{"compound": "Cd1 S1 Se2 Te3 Zn5", "space_group": "Cm, #8", "method": "rev-vdW-DF2", "formation energy referenced to the Cm phases of CdZn₅SSe₅ and CdZn₅STe₅ [meV/atom]": 12.72}